DFT results

| Formula | Space group | Case | Method | Remark | Surface energy γ [J/m2] |
|---|---|---|---|---|---|
| Sc-Ag compound Sc6Ag5 | Immm, #71 | (110)-oriented surface | DFT-r2SCAN | - | 1.2 |
| scandium niobium carbide Sc2Nb2C3 | P4/mmm, #123 | (100)-oriented surface | DFT-r2SCAN | - | 1.5 |
| Na-Li-Ga compound NaLi2Ga | Fm-3m, #225 | (111)-oriented surface | DFT-r2SCAN | - | 0.5 |
| B2O47Si18Zn8(510) slab | C2, #5 | - | DFT-r2SCAN | may be polar | 1.6 |
| Ag3In8Ga | C2 | (120) surface | DFT-PBEsol | - | 0.7 |
| Hg2O16SSm2W3(001) slab | P1, #1 | - | r²SCAN+rVV10 | - | 0.4 |
| Li-Zn-Ga compound Li4ZnGa2 | R-3m, #166 | (11-20)-oriented surface | DFT-r2SCAN | - | 0.8 |
| Be4P4Si(221) slab | P-43m, #215 | - | DFT-r2SCAN | - | 0.9 |
| Pb3Bi2Te6 | P3112 | (11-21) surface | r²SCAN+rVV10 | - | 0.4 |
| Li2PdSi | P42/mmc | (101) surface | DFT-r2SCAN | - | 0.8 |
| Ca-Ru-Bi compound Ca6RuBi2 | P2_1/c, #14 | (011)-oriented surface | DFT-r2SCAN | - | 0.5 |
| Cd2Mg8S9Se(10-11) slab | P3m1, #156 | - | DFT-r2SCAN | - | 0.7 |
| Fe-Sn compound Fe8Sn | R-3, #148 | (0001)-oriented surface | DFT-r2SCAN | - | 2.2 |
| magnesium tantalum nitride MgTa3N4 | P-3m1, #164 | (01-11)-oriented surface | DFT-r2SCAN | - | 1.8 |
| Al5As2BiGa4Sb6(100) slab | P1, #1 | - | DFT-r2SCAN | - | 0.6 |
| CsInBiSb3 | Pnma | (101) surface | r²SCAN+rVV10 | perhaps lowered by a distortion | 0.5 |
| Ca3Gd4NaNbO28Ta4Ti3(010) slab | P1, #1 | - | DFT-r2SCAN | - | 0.9 |
| C3CsN3Ru(411) slab | I-43m, #217 | - | r²SCAN+rVV10 | may be polar | 0.9 |
| lithium calcium lanthanum telluride Li12Ca2La2Te3 | R-3m, #166 | (10-14)-oriented surface | DFT-r2SCAN | - | 0.5 |
| SrCu4Sn2 | I4/mcm | (310) surface | DFT-r2SCAN | - | 0.9 |
| C3Sc2Si3W4(100) slab | C2/m, #12 | - | DFT-r2SCAN | - | 1.9 |
| AsNbO13Pb4Sn2(11-1) slab | C2, #5 | - | DFT-r2SCAN | - | 0.8 |
| lithium magnesium indium silicide LiMg4InSi | P4/mmm, #123 | (101)-oriented surface | DFT-r2SCAN | - | 0.6 |
| W5Mo | P-3m1 | (12-32) surface | r²SCAN+rVV10 | - | 4.0 |